Crystal & Symmetry & Case & Method & Volume [Å³ per atom] \\
\hline
Dy2CoAs2 & P63/mmc & no spin & DFT (r2SCAN) & 20.4 \\
In₇Nb₂C & R3̄m & - & DFT-PBEsol & 21.3 \\
HfSrP₂ & R3̄m & - & DFT (r2SCAN) & 22.7 \\
Zr₃CuTe₆ & P3̄1m & ISPIN = 1 & DFT (r2SCAN) & 28.0 \\